DFT results

compound; space group; system; functional; remark; result
surface reaction BO(ads) → B(ads) + O(ads) on Al-terminated Al3Ta(110); -; -; rev-vdW-DF2; -; "breaking B-O bond distance at the TS 2.36 Å; ν_imag of the transition state (magnitude, slab frozen) 149 cm-1; total net Bader charge of the adsorbed species in the TS geometry -3.27 e; ZPE difference between transition state and initial state -0.04 eV"
isolated system of one neutral cesium atom and one neutral thallium atom; -; lowest electronic state found, relative to the separated-atom limit; scalar-relativistic PBE0; "not checked against measurements; lacks spin-orbit coupling, which matters here"; "V(r = 2 Å) 9.530 eV; V(r = 2.2 Å) 4.761 eV; V(r = 2.4 Å) 2.218 eV; V(r = 2.6 Å) 0.863 eV; V(r = 2.8 Å) 0.169 eV; V(r = 3 Å) -0.153 eV"
hydroxylated monoclinic HfO2(-111), with 2.3 terminal OH and 2.3 bridging OH per nm²; -; "C atom (bonded to 3 H and N; one of 3 alike) of intact adsorbed Hf(NEtMe)4, coverage 0.76 per nm²"; HSE06 ΔSCF on r2SCAN+rVV10 geometries; not checked against measurements; C 1s BE shift with respect to C attached to 3 H and one N in gas-phase tetrakis(ethylmethylamino)hafnium -0.52 eV
gaseous WHF; -; name: fluorohydridotungsten; binary-encounter-Bethe (BEB) theory on Hartree-Fock orbitals with an ωB97M-V threshold; "not checked against measurements; Hartree-Fock's electronic state may differ from DFT's"; "maximum total electron ionization cross section σ_max 6.67 Å²; electron energy at the peak of the ionisation cross section 76 eV"
alpha-quartz SiO2; P3221; S on O's site next to S on O's site, charge +2; r2SCAN meta-GGA; "such values missed their lab check; the frozen core may make Si's shifts 10 to 20% too large"; "initial-state chemical shift of the Si 2p binding energy with respect to the defect-free host, averaged over 2 atoms located 2.5 Å from the center of the defect 2.29 eV; initial-state chemical shift of the Si 2p binding energy with respect to the defect-free host, averaged over 2 atoms located 3.1 Å from the center of the defect 2.48 eV"
insertion channel of the gas-phase SiH2 + BCl3 reaction leading to BCl2SiH2Cl; -; -; ωB97X-D3(BJ); -; "Hirshfeld charge on B in the product 0.07 e; Hirshfeld charge on Si in the product 0.26 e"
layered hexagonal Al0.67Sc0.33N doped with 8.33 cat% B, held flat; -; +3% biaxial strain relative to the wurtzite phase's (0001) plane, one Al28Sc16B4N48 SQS cell; r2SCAN+rVV10; -; "mean Bader charge on Al atoms 2.51 e; mean Bader charge on Sc atoms 1.88 e; mean Bader charge on B atoms 2.23 e; mean Bader charge on N atoms -2.27 e"
amorphous In-Ga-Zn oxide (In:Ga:Zn = 2:1:1); -; "H atom (neighbours Ga at 1.78 Å (which has 2 O), Zn at 1.80 Å (3 O), In at 2.23 Å (5 O); nearest O at 2.67 and 2.79 Å) at an O vacancy holding one H (charge 0; as H on metal; the missing O was bonded to 1 In, 1 Ga and 1 Zn; nearest metals Zn at 2.0 Å, Ga at 2.2 Å, In at 2.2 Å, Ga at 3.0 Å and Zn at 3.5 Å)"; LAK on r2SCAN geometries; "not checked against measurements; a learned potential made the glass; the structure isn't a minimum in HSE06; it may ionize in a larger cell; this form is never the stable one in HSE06"; "¹H a_iso 77.4 MHz; principal value of A(¹H) with the smallest magnitude 72.6 MHz; intermediate-magnitude principal value of the ¹H hyperfine tensor 72.7 MHz; largest-magnitude principal value of the ¹H hyperfine tensor 87.0 MHz"
beta-trisilicon tetranitride; P63/m, hexagonal; V_Si, charge -3, spin 1/2, about Cs symmetry, nucleus: N with 2 Si at 1.65 to 1.66 Å, with the most spin; r2SCAN on HSE06 geometries; in a test radical the isotropic part was over 25% off the all-electron value; "¹⁴N Fermi contact hyperfine constant 47.1 MHz; nitrogen-14 anisotropic hyperfine parameter (A∥ − a)/2 35.2 MHz"
gaseous SO3; -; name: sulfur trioxide; PBE0-D3(BJ)//ωB97X-D3(BJ); not checked against measurements; "adiabatic ionisation energy 12.72 eV; electron affinity at the fixed neutral geometry 0.63 eV; vertical detachment energy of the anion 3.54 eV"
the product complex of the gas-phase ligand exchange Al(N(CH3)2)3 + AlH3 → AlH(N(CH3)2)2 + AlH2(N(CH3)2); -; singlet; ωB97X-D3(BJ); -; "entropy with respect to the infinitely separated reactants (298 K, 1 bar) -176.5 J/(mol K); N–Al bond length (additional bond between the reactants) 1.95 Å; MBO of the extra N–Al bond between the two reactants 0.65; net Hirshfeld charge on the first reactant moiety 0.17 e"
Cl loss from Ta(NH3)Cl* to give Ta(NH3)* and Cl* on the N-terminated (10-11) facet of epsilon-TaN; -; -; harmonic transition-state theory on r2SCAN+rVV10//rev-vdW-DF2; the same calculation in rev-vdW-DF2 missed its lab check on barriers; "log10 of the forward rate constant in s⁻¹ at 200 °C 6.1; log10 of the forward rate constant in s⁻¹ at 300 °C 7.2; log10 of the forward rate constant in s⁻¹ at 400 °C 8.0; log10 of the site-normalized backward rate constant in s⁻¹ at unit coverages, 300 °C 8.4"
Mo(110)/amorphous Al2O3/Mo(110) with an excess of 6.2 O atoms nm⁻²; -; "added Mg atom (bonded to 5 O at 1.93 to 2.33 Å; 2.5 Å into the amorphous Al2O3 from the electrode's outer plane) at Mg on Al's site (2.5 Å into the amorphous Al2O3 from the electrode's outer plane) in a stack"; LAK ΔSCF on r2SCAN geometries; "atoms' shifts narrowly missed their lab check; one small model of the interface; the stack has a lower, rebuilt form; the oxide's binding energies are probably too high"; Mg 2p core-level binding energy referenced to EF and calibrated against one experimental peak 49.62 eV
Al3Zr; I4/mmm; 0.2 at.% excess Zr, D023 structure; PBEsol + dilute-defect thermodynamics; the same calculation in r2SCAN missed its lab check on diffusion in compounds; effective activation energy of Al vacancy diffusion along the c axis at 300 °C (formation + migration) 2.36 eV
gas-phase reaction Al(CH3CH(CH3)O)(CH3)2 + HOSiH2OSiH2OH → Al(OSiH2OSiH2OH)(CH3)2 + CH3CH(CH3)OH; -; "path: proton relay through the neighboring OH; second reactant: a molecular model of a pair of neighbouring silanols; surface modeled: silica"; ωB97M-V//ωB97X-D3(BJ); -; "ratio of the Eckart tunneling-corrected to the uncorrected rate constant for the highest TS at 100 °C 1; ratio of the Eckart tunneling-corrected to the uncorrected rate constant for the highest TS at 200 °C 1; ratio of the Eckart tunneling-corrected to the uncorrected rate constant for the highest TS at 300 °C 1; ratio of the Eckart tunneling-corrected to the uncorrected rate constant for the highest TS at 400 °C 1"
TaC; Fm-3m; O trapped at a vacancy of Ta; r2SCAN+rVV10 on rescaled r2SCAN geometries; not checked against measurements; "log₁₀ cv for 50% O trapping at 100 °C (cv in vacancies per host atom) -41.2; log₁₀ cv for 50% O trapping at 400 °C (cv in vacancies per host atom) -23.5; log₁₀ cv for 50% O trapping at 800 °C (cv in vacancies per host atom) -15.3"
cerium-doped Hf0.5Zr0.5O2 in the polar Pca2_1 phase, Ce on 6.25% of cation sites; -; (001) layer under equibiaxial strain of -3%, one Hf15Zr15Ce2O64 special quasi-random cell, domain-wall-free switching through Pbcm with oxygen displaced across the cation layers; r2SCAN+rVV10; not checked against measurements; "ferroelectric switching barrier 105.4 meV per formula unit; ΔE(reversed − initial), same dopant site occupancy -0.5 meV per formula unit; ½ΔP on switching, c-axis component 67.0 μC cm⁻²"
aqueous reaction in which HF breaks the Ge-Ge bond of the Ge model cluster Ge(GeH3)2(OH)-GeH3; -; explicit solvation by 3 extra waters, 1 molar etchant, direct channel, not via an adduct; ωB97M-V/SMD//B3LYP-D4; this method missed its lab check; "electronic complexation energy (reactant complex minus separated reactants) -36.9 kJ/mol; electronic energy of the first transition state relative to the separated reactants (Ge-F forms, Ge-Ge breaks and 2 H transfers) 80.3 kJ/mol; electronic energy change from the separated reactants to the intermediate in which the bond is broken and the central atom bears a new group 78.7 kJ/mol; electronic energy of TS2 (H transfer) relative to the separated reactants 80.1 kJ/mol; ΔEel(separated reactants → product complex) -49.2 kJ/mol"
cubic diamond (carbon); -; Na_i, 1×10²⁰ cm⁻³ of defects in the +1 charge state, neglecting phonon-carrier scattering; PBEsol (partly with r2SCAN force constants) + T-matrix and Boltzmann transport; "the same calculation in r2SCAN missed its lab check on dopants that give free carriers; from a small supercell, whose images affect the defect strongly"; phonon thermal conductivity at 300 K including only the defect's force-constant perturbation and not its mass 703 W/m·K
aqueous cleavage of the Si-O bond of Si(OSi(OH)3)2F-OSi(OH)3 (a cluster model of SiO2) by HF2⁻; -; 3 additional explicit water molecules, 1 M etchant, associative mechanism; r2SCAN-D4/SMD//B3LYP-D4; this method missed its lab check; "activation free energy at 25 °C (largest rise from the reactants or any earlier minimum) 48.8 kJ/mol; log10(k_Eyring/s⁻¹) per bond at 25 °C with 1 mol/L etchant 4.3"
bare a-InGaZnO4; -; "C atom (in C5HF6O2; bonded to 3 F and C; one of 2 alike) of reacted hexafluoroacetylacetone (enol) (split into C5HF6O2 (on In and Zn) and H (on O)), surface coverage 0.86 nm⁻²"; HSE06 ΔSCF on r2SCAN+rVV10 geometries; "its lab check passed, but had no case like this; one small patch, and a learned potential made the glass; other products may be lower; less sure, as electrons probably drifted into a level that the hole pulls down"; C 1s core-electron binding energy (CEBE) from the adsorbate-free substrate's vacuum level on a scale anchored to one measured line 298.50 eV
diamond-cubic Ge; Fd-3m; Pb on Ge's site, neutral; GGA-PBEsol; -; Pb–Ge distance to the 4 nearest Ge neighbors 2.64 Å
bare Cu(111) surface; -; "reaction Hf(NMe2)4 → C8H23HfN4* + H* (by C-H scission; Hf(NMe2)4 = tetrakis(dimethylamido)hafnium) at a full inhibitor layer of 2,2,6,6-tetramethyl-3,5-heptanedione (enol) (bound by Hthd → C11H19O2* + ½ H2; 1.3 per nm²), supercell area of 1.48 nm²"; r2SCAN+rVV10; the inhibitors move aside, over an unknown barrier; "interatomic distance between the reacting carbon and hydrogen atoms at the transition state 2.00 Å; interatomic distance between the reacting hydrogen and copper atoms at the transition state 1.73 Å; interatomic distance between the reacting carbon and copper atoms at the transition state 2.82 Å"
HfZrO4; Pc; Al on Zr's site next to C on O's site, an ordered alloy, in its lowest form at each charge; r2SCAN meta-GGA; "the pair may not be bound; its two charges lie on unlike sites or axes; not checked against measurements"; "(0/3−) CTL above the VBM 2.82 eV; d(ET − EV)/dp, 0/-3 level 7 meV/GPa; d(EC − ET)/dp, 0/-3 level 6 meV/GPa"
gaseous Ag(CO); -; name: carbonylsilver; PBE0-D3(BJ)//ωB97X-D3(BJ); not checked against measurements; "first vertical ionization energy 7.16 eV; adiabatic ionisation energy 6.60 eV; electron affinity at the fixed neutral geometry 1.04 eV; EA (adiabatic, anion made up of loosely associated fragments) 1.11 eV; E(neutral) − E(anion) at the optimised anion geometry (weakly bound fragments) 1.19 eV"
the transition state of the gas-phase oxygen transfer MoO2Br2 + CO → MoOBr2 + CO2; -; singlet path; ωB97X-D3(BJ); -; "imag. freq. (abs. value) 578 cm-1; Mo–C bond length (additional bond between the reactants) 2.06 Å; MBO of the extra Mo–C bond between the two reactants 0.68; net Hirshfeld charge on the first reactant moiety -0.02 e"
nitrogen substituting for oxygen in amorphous indium gallium oxide with In:Ga = 3:1; -; O site originally coordinated by two Ga at 1.93 and 1.93 Å and one In at 2.13 Å; r2SCAN meta-GGA; "a learned potential made the glass; not checked against measurements, and a related check on crystals missed; one site in one model"; (+/−) CTL above the VBM 1.07 eV
B20 CoSi; P213; Ga on Co's site; GGA-PBEsol; not checked against measurements; "trace of the relaxation volume tensor 7.3 Å^3; slope of the defect formation energy versus biaxial strain in the (001) plane (tensile positive) -133 meV/%; dE_f/dε (uniaxial stress ∥ [100], tensile ε > 0) -48 meV/%"
surface reaction cyclo[CH(SiI3)CHCHCHCH](ads) → cyclo[CH(SiI2)CHCHCHCH](ads) + I(ads) on tetragonal MoSi2(112) (Si termination); -; -; harmonic transition-state theory on rev-vdW-DF2; "this method missed its lab check on barriers; the surface itself rearranges; the barrier may be too low, as DFT didn't follow the whole path"; log10 of the site-normalized backward rate constant in s⁻¹ at unit coverages, 300 °C -1.9
solution-phase reaction H2O2 + SiH(OH)(SiH3)2 → H2O + SiH(OH)(SiH3)(OSiH3) (solvent: water); -; in pure water, 1 M undissociated molecules, continuum solvation only; DLPNO-CCSD(T)/CBS//B3LYP-D4 plus ωB97M-V/SMD solvation; checked against only a few measurements; free energy of reaction ΔGr (T = 25 °C) -536.5 kJ/mol
aluminium antimonide (AlSb); -; Si_Sb, 1×10²⁰ cm⁻³ of defects in the -1 charge state, neglecting phonon-carrier scattering; HSE06 (partly with r2SCAN force constants) + T-matrix and Boltzmann transport; "the same calculation in r2SCAN missed its lab check on dopants that give free carriers; the defect's scattering is probably a little low"; "decrease in the lattice contribution to the thermal conductivity at 300 K 50 %; added lattice thermal resistivity Δ(1/κL) at 300 K 15 m K/kW"
interstitial B in amorphous Ti37Al27C36; -; relaxation started from the biggest holes in the network, averaged over sites; r2SCAN meta-GGA; a learned potential made the glass; "local magnetic moment of B in the relaxed position 0.0 Bohr magnetons; first-neighbour distance of the B atom at its local energy minimum 1.67 Å"